formula; symmetry; functional; remark; ΔE_mix vs. P-31m GeBiTe3 and P-31m GeBiSe3 [meV atom⁻¹]
Bi2Ge2Se3Te3; Cm, monoclinic; Hartree-Fock+SOC; doubtful: it includes the strain energy of another functional's geometry; 6.893